| Compound | System | Method | Remark | Result |
|---|---|---|---|---|
| WSe2 monolayer | etch step O3(g) → O (on 1 Se) + O2 (near the surface, with no covalent bond to it) (O3 breaking its O-O bond), simulation cell with a 1.51 nm² cross-section parallel to the surface | rev-vdW-DF2//r2SCAN+rVV10 | not checked against measurements; a spin crossing wasn't calculated; its electronic state is in doubt | reverse barrier 1.36 eV |
| As_2O≡Ga• centre near the interface of Al2O3 on Ga-terminated GaAs(001) | 0.8 Å into the GaAs from interface 1, the upper cation-terminated (001) face of GaAs against Al2O3, total charge 0, reaction: among the atoms of Ga-H + HF, a step that breaks Ga-H, Al-O, Al-O, O-Al and F-H and forms Ga-O, O-Al, O-Al, Al-F, Al-F, Al-O, Al-O and H-H | HSE06 | one path at one site in one model; a more direct path may be much lower; a doubtful saddle; no saddle lies above both ends; the products have a lower arrangement; not checked against measurements | reverse barrier 1.22 eV |
| intact Al–Sn bond near the interface of amorphous Al2O3 on a SnO(001) substrate | 0.7 Å into the SnO from interface 1, total charge 0, reaction: Al-Sn + HF → Al-F + H-Sn | HSE06+D3(BJ) | one path at one site in one model; may include a change elsewhere in the stack; more than one step, with one saddle converged; the end differs between HSE06 and r2SCAN; not checked against measurements | reverse barrier 1.88 eV |
| Ge(001)-(2×1) with all other surface sites capped by H | reaction Sb(CH3)3(g) → Sb(CH3)2* + CH3* (dissociative adsorption) at the two atoms of one dimer (bare Ge and bare Ge), cell cross-section 2.56 nm² parallel to the surface | HSE06-D3(BJ)//r2SCAN+rVV10 | r2SCAN+rVV10 missed its lab check on barriers; one fragment hasn't reached its own site; other bonds change too | reverse barrier 2.31 eV |
| OH-covered amorphous SiO2 (4.1 nm⁻²) | etch step (*O)3Si(OH) + HF(g) → (*O)2SiF(OH) + *OH (HF breaking the Si-O back bond, with a neighbouring group of the surface as the proton's relay), initial first coordination shell of one Si: four O neighbors at 1.60, 1.63, 1.64, 1.64 Å, in-plane cell area 1.45 nm² | ωB97M-V//r2SCAN+rVV10 with a CCSD(T) cluster correction | r2SCAN+rVV10 missed its lab check on barriers; a higher saddle may lie on the way; a lower path may exist; one patch of a glass that a learned potential made; one site of one small amorphous model; the saddle covers only a later part of the step; the saddle covers only part of the step; the surface is metastable, as it has a lower form | reverse barrier 1.86 eV |
| 4H-SiC(0001) surface with each topmost Si atom terminated by one H atom | etch step (*C)SiH3 + H(g) → *C• + SiH4(g) (H• breaking the last Si-C back bond, from the Si side; once the site has reacted with 2 H2), computational cell spanning 0.98 nm² in the surface plane | r2SCAN+rVV10 | this method missed its lab check on barriers; a lower path may exist; may include the relief of strain in an etched pit; on the hexagonally stacked one of this polytype's two terraces; semilocal DFT tends to lower or remove radicals' barriers | reverse barrier (from the adsorbed products) 2.38 eV |
| clean InP(110) surface | etch step *InF + F2(g) → *InF-F + F (on 1 P), where F is shared with In (F2 splitting its F-F bond; once the site has reacted with 1 F2), simulation cell with a 1.47 nm² cross-section parallel to the surface | rev-vdW-DF2//r2SCAN+rVV10 | not checked against measurements; a barrierless path may exist; a higher saddle may lie on the way; a lower path may exist; the saddle covers only a later part of the step; the saddle covers only part of the step | reverse barrier 0.08 eV |
| hydroxylated monoclinic HfO2(001), with 7.6 bridging OH per nm² | reaction O-H* + O-AlMe2* → (O)2AlMe* + CH4 (later ligand exchange; following O-H* + AlMe3 → O-AlMe2* + CH4; the grafted Al is bonded to two O and one OH of the surface), 1.06 nm² cell | RPBE//r2SCAN+rVV10 | r2SCAN+rVV10 missed its lab check on barriers; other bonds change too | reverse barrier (from the adsorbed products) 2.02 eV |
| ordinary near-interfacial Si-Si bond in atomistic model 2 of SiO2 on a Si(001) substrate | 1.9 Å into the Si from interface 1, total charge 0, reaction: Si-Si + NH3 → Si-NH2 + H-Si | HSE06 | one path at one site in one model; an end point may not be fully relaxed; more than one step, with one saddle converged; not checked against measurements | reverse barrier 2.00 eV |
| Ga dangling bond (back-bonds to two As and one O) near Al2O3 on In0.5Ga0.5As(001) with a cation-terminated surface | 0.5 Å into the In0.5Ga0.5As from interface 1, the upper cation-terminated (001) face of In0.5Ga0.5As against Al2O3, total charge 0, reaction: Ga-H + H2O → Ga-OH + H2 | r2SCAN+rVV10 | one path at one site in one model; the products have a lower arrangement; not checked against measurements | reverse barrier 1.18 eV; reaction energy (final less initial state) 0.00 eV |
| DB_In (back bonds to 2 P + 1 O) near the HfO2/InP interface on the In-terminated (001) face of InP | 0.9 Å into the InP from interface 2, the lower cation-terminated (001) face of InP against HfO2, total charge +1, reaction: In-H → bare In + H in a nearby bond | HSE06 | one path at one site in one model; an end point may not be fully relaxed; more than one step, with one saddle converged; the products have a lower arrangement; not checked against measurements | reverse barrier 0.46 eV |
| Si(100)-(2×1), with one F on each dimer atom | etch step F(g) → F (on the site's own Sn), with none of the surface's bonds parted (the first reaction of F• near the Sn-Si back bond of (*Si)2SnF2; once the site has reacted with 1 F2; Sn in place of the reacting Si atom), 1.18 nm² cell | RPBE//r2SCAN+rVV10 | r2SCAN+rVV10 missed its lab check on barriers; a barrierless path may exist; another bond may react more easily; its electronic state is in doubt; semilocal DFT tends to lower or remove radicals' barriers; the etchant has already bound at the start; the saddle covers only part of the step; the saddle may be that of another motion | reverse barrier 0.14 eV |
| near-interfacial V_O center in the SiO2 (amorphous)/β-Ga2O3(-201) stack | 1.7 Å into the β-Ga2O3 from interface 1, total charge 0, reaction: the O vacancy + H2 → 2 H on its cations | r2SCAN | one path at one site in one model; not checked against measurements | reverse barrier 1.95 eV |
| adsorbate-free Ru(0001) | reaction Ru(EtCp)2 → Ru(EtCp)* + EtCp* (dissociative adsorption), cell cross-section 1.01 nm² parallel to the surface | r2SCAN+rVV10 | this method missed its lab check on barriers; a higher saddle may lie on the way; crowded by its periodic images; the saddle covers only a later part of the step; the saddle covers only part of the step | reverse barrier 1.61 eV |
| otherwise clean Si0.5Ge0.5(001)-2×1, strained to the lattice of Si (−2.0%) | reaction CH2* → CH* + H* (decomposition of an adsorbed fragment; the group's H moves to a surface Ge atom that is bonded to its site) bridging neighbouring atoms of two dimers in one row (Si and Si), 2.36 nm² cell | rev-vdW-DF2//r2SCAN+rVV10 | r2SCAN+rVV10 missed its lab check on barriers; a state with two lone dangling bonds may have a lower, spin-polarized form; may include a dimer's change of tilt; one random arrangement of the alloy; other bonds change too; the path was followed in a higher electronic state | reverse barrier 0.96 eV |
| Ge(001)-(2×1) with all other surface sites capped by H | reaction SiHCl3(g) → SiHCl2* + Cl* (dissociative adsorption; SiHCl2 goes to the Ge atom and Cl to the B atom) at the two atoms of one dimer (bare Ge and bare B), cell cross-section 2.56 nm² parallel to the surface | RPBE//r2SCAN+rVV10 | r2SCAN+rVV10 missed its lab check on barriers; its electronic state is in doubt | reverse barrier 1.36 eV |
| α-Al2O3(0001), chlorinated, 5.1 terminal Cl plus 5.1 bridging OH per nm² | reaction O-H* + Ti(OiPr)4 → O-Ti(OiPr)3* + iPrOH (first ligand exchange), cell cross-section 1.37 nm² parallel to the surface | r2SCAN+rVV10 | this method missed its lab check on barriers; a higher saddle may lie on the way; a lower path may exist; the saddle covers only a later part of the step; the saddle covers only part of the step | reverse barrier (from the adsorbed products) 2.17 eV |
| hydroxylated hexagonal La2O3(0001), with 10.0 OH per nm² | reaction O-H* + TaCl5 → O-TaCl4* + HCl (first ligand exchange), 1.20 nm² cell | ωB97M-V//r2SCAN+rVV10 | r2SCAN+rVV10 missed its lab check on barriers; a higher saddle may lie on the way; the saddle covers only a later part of the step; the saddle covers only part of the step; the saddle may be that of another motion | reverse barrier (from the adsorbed products) 0.03 eV |
| β-Si3N4(10-10) surface with 4.5 NH2 groups and 4.5 NH groups per nm² | etch step (*N)3Si(NH2) + HCl(g) → (*N)2SiCl(NH2) + *NH (HCl breaking the Si-N back bond), computational cell spanning 1.32 nm² in the surface plane | HSE06-D3(BJ)//r2SCAN+rVV10 with a CCSD(T) cluster correction | r2SCAN+rVV10 missed its lab check on barriers; a higher saddle may lie on the way; the saddle covers only a later part of the step; the saddle covers only part of the step | reverse barrier 0.36 eV |
| α-AlF3(01-12), six-coordinated site | ligand transfer F* + CCl4 → Cl* + CFCl3, which hands Cl to a top Al atom (originally bonded to 6 F), simulation cell with a 1.92 nm² cross-section parallel to the surface | ωB97M-V//r2SCAN+rVV10 | r2SCAN+rVV10 missed its lab check on barriers; a higher saddle may lie on the way; the barrier may be largely the molecule's release from another site; the saddle may be that of another motion | reverse barrier (from the adsorbed products) 0.79 eV |
| C DB with three Si nearest neighbours near the interface of SiO2/4H-SiC, polar faces | 0.8 Å into the 4H-SiC from interface 2, the C face, (000-1), of 4H-SiC against SiO2, total charge +1, reaction: C-H → bare C + H on a nearby anion | r2SCAN | one path at one site in one model; the products have a lower arrangement; the same calculation in HSE06 missed its lab check | reverse barrier 0.32 eV |
| GaN(0001), with three Cl for every four top Ga atoms | ligand transfer Cl* + Hhfac → hfac* + HCl, which hands hfac to a top Ga atom (originally bonded to 3 N and 2 Cl), 1.05 nm² cell | rev-vdW-DF2//r2SCAN+rVV10 | r2SCAN+rVV10 missed its lab check on barriers; a higher saddle may lie on the way; a lower path may exist; other bonds change too; the polar slab has an unscreened field | reverse barrier (from the adsorbed products) 0.34 eV |
| clean β-Ga2O3(010) surface | etch step *OH + *OH → *O + H2O(g) (H2O forming from OH and a neighbouring OH; once the site has reacted with 2 HCl), computational cell spanning 1.37 nm² in the surface plane | RPBE//r2SCAN+rVV10 | not checked against measurements; a higher saddle may lie on the way; the initial surface may have a lower form; the saddle covers only a later part of the step; the saddle covers only part of the step; the surface is metastable, as it has a lower form | reverse barrier (from the adsorbed products) 0.57 eV |
| clean (-111) facet of m-ZrO2 | etch step *ZrF + HF(g) → *ZrF-F + H (on 1 O), where F is shared with Zr (HF splitting its H-F bond; once the site has reacted with 1 HF), simulation cell with a 1.33 nm² cross-section parallel to the surface | RPBE//r2SCAN+rVV10 | not checked against measurements; a higher saddle may lie on the way; the saddle covers only a later part of the step; the saddle covers only part of the step | reverse barrier -0.04 eV |